Simulation summary

| Crystal | Case | Method | Remark | Reaction energy of the conversion [eV] |
|---|---|---|---|---|
| bare anatase TiO2(101) | reaction Ti* + 2 Zn(CH3)2(g) → [2 Zn in Ti's place]* + Ti(CH3)4(g) at a top Ti atom (originally bonded to 5 O), 1.55 nm² cell | HSE06-D3(BJ)//r2SCAN+rVV10 | not checked against measurements | 3.29 |
| bare (010) surface of β-Ga2O3 | reaction Ga* + Al(C2H5)3(g) → [1 Al in Ga's place]* + Ga(C2H5)3(g) at a top Ga atom (originally bonded to 3 O), surface area of 1.37 nm² per cell | ωB97M-V//r2SCAN+rVV10 | not checked against measurements; the surface is metastable, as it has a lower form | -2.39 |
| bare bixbyite Sc2O3(111) | reaction Sc* + Ga(CH3)3(g) → [1 Ga in Sc's place]* + Sc(CH3)3(g) at a top Sc atom (originally bonded to 5 O), 1.67 nm² cell | rev-vdW-DF2//r2SCAN+rVV10 | not checked against measurements | 5.26 |